We ran r²SCAN on magnesium germanium nitride (MgGeN₂) (P6₃/mmc, no. 194) (in the FeGeN₂ lattice) and found that its mean NN distance is 1.794 Å and its average Mg-site bond length (6 nearest neighbors) is 2.048 Å. We ran r²SCAN on BeAg₂GeTe₄ (I-42m, no. 121) (in the BeAg₂SnTe₄ lattice) and found that its mean NN distance is 2.628 Å and its average Ge-site bond length (4 nearest neighbors) is 2.690 Å.